{"formula": "orthorhombic CoMoNbTi", "sg": "No. 44", "xc": "GGA-PBEsol", "lowest optical phonon at the zone centre (negative if imaginary) [cm⁻¹]": 139.4}